{"formula": "beta-Si3N4", "sg": "P63/m", "case": "interstitial Fe, net spin 2 μB at charge 0 and 3 μB at charge -1, in a metastable form at charge 0", "xc": "HISS", "remark": "a lower electronic state was found", "ΔQ in the one-dimensional configuration coordinate diagram (0/-1) [amu^½ Å]": 4.62, "peak atomic displacement for the 0/-1 charge-state pair [Å]": 0.48}